Computed values

HISS run on Ru₃Pt₂Ni in P3m1, no. 156, (11-20) facet, 6.8 Å film finished: density of states within about 0.2 eV of the Fermi level = 0.701 states/eV per atom